Simulation summary

Calculations on BaSCl (Immm, orthorhombic) with DFT-HSE06 yield a computed energy gap of 3.43 eV.